Ta3Nb3Pb2 intermetallic in R32, -1.2% equibiaxial strain in (0001) | PBE | density of states N(E) averaged over approximately EF ± 0.2 eV: 1.257 states/eV per atom | E_strain: 1.310 meV per atom | half-trace of the in-plane stress tensor (compression negative): 0.373 GPa
Ga3N2Sb in P3m1, +1.5% equibiaxial strain in (0001) | LDA (remark: doubtful: the k-mesh, or the interpolation on it, may be too coarse) | density of states N(E) averaged over approximately EF ± 0.2 eV: 0.189 states/eV per atom
Na2Mg2SiSe in Pmm2 | PBEsol | density of states N(E) averaged over approximately EF ± 0.2 eV: 0.230 states/eV per atom
Ni2SO in P4/mmm | r2SCAN (remark: doubtful) | density of states N(E) averaged over approximately EF ± 0.2 eV: 0.751 states/eV per atom | mean Fermi velocity ⟨vF⟩: 4.908 10⁵ m/s
WNbS4 in P-6m2 | vdW-DF-cx | density of states N(E) averaged over approximately EF ± 0.2 eV: 0.432 states/eV per atom
Sn2AsBr in Amm2 | LDA (remark: doubtful) | density of states N(E) averaged over approximately EF ± 0.2 eV: 0.141 states/eV per atom
rock salt YS in Fm-3m | r2SCAN | density of states N(E) averaged over approximately EF ± 0.2 eV: 0.420 states/eV per atom | mean Fermi velocity ⟨vF⟩: 9.342 10⁵ m/s
calcite-type VBO3 in R-3c, +1% biaxial strain in the (0001) plane, other dimensions held | revPBE | density of states N(E) averaged over approximately EF ± 0.2 eV: 0.430 states/eV per atom | spin polarization near the Fermi level: 100 % | largest atomic spin magnetic moment: 1.879 μ_B